| Crystal | Space group | System | Functional | Result |
|---|---|---|---|---|
| Li4RhTa7O22 | C2 | - | r2SCANh | computed band gap 1.56 eV |
| HfN2 (hafnium dinitride) | Pa-3 | - | r2SCAN | V/N 11.1 Å³ per atom |
| V5Mn4Fe2 | P4/mmm | - | r2SCAN | shear modulus 94 GPa; Young's modulus E 218 GPa |
| Zn2MnFe3O8 | C2/m | - | r2SCAN+U | overpotential for water oxidation to O₂ 0.60 V; ΔG(OH* → O*) 1.76 eV; Gibbs free energy of OH adsorption -0.44 eV |
| CaTi4Sn3O12 | P2_1/m | - | r2SCAN | theoretical density 4.52 g/cm^3; formation energy with respect to competing phases 70 meV atom⁻¹; cohesive energy Ec 5.95 eV per atom |
| YRh5 | P6/mmm | (30-31) surface | r2SCAN | work function Φ 4.30 eV |
| RbAu | Pm-3m | - | r2SCAN+rVV10 | heat of formation -0.26 eV per atom |
| CaCN2 (calcium carbodiimide) | R-3m | - | an estimate of Ce³⁺'s light (r2SCAN+U ΔSCF and a learned potential's force constants) | predicted Stokes shift ΔS of the Ce³⁺ activator 0.16 eV; est. emission FWHM per band (Ce³⁺ doublet, 300 K) 171 meV |